Simulation summary

sodium selenate (Na$_{2}$SeO$_{4}$) (#70), (011) surface
functional: r²SCAN+rVV10
semilocal ionisation potential IP = E$_{vac}$ − E$_{V}$: 5.79 eV
semi-local DFT electron affinity (EA): 1.46 eV

magnesium orthosilicate (Mg$_{2}$SiO$_{4}$) (#227)
functional: hybrid DFT (HSE06)
calculated direct gap E$_{g}$^dir: 7.04 eV
measured: Mg2SiO4 (forsterite, Pnma): band gap = 7.8 eV

TiGeO$_{4}$ (#31)
functional: DFT (r2SCAN)
high-frequency dielectric constant ε$_{∞}$ (r2SCAN): 5.38

Rh$_{28}$CsTe$_{4}$ (#123)
functional: r²SCAN+rVV10
formation energy per atom: -0.1 eV/atom